First-principles data

Calculations on the reaction Mo(CO)6 → Mo(CO)5* + CO on F-terminated amorphous HfO2 (6.7 F nm⁻²) (1.19 nm² surface unit cell) with rev-vdW-DF2//r2SCAN+rVV10 (remark: not checked against measurements; one patch of a glass that a learned potential made; the slab has a lower form) yield a final-state energy with products adsorbed, relative to reactants at infinite separation of 0.40 eV, a net reaction energy with reactants and products at infinite separation of 0.74 eV, a reaction energy between isolated reactants and isolated products, surface annealed of 0.64 eV and a byproduct desorption energy, E_des of 0.34 eV.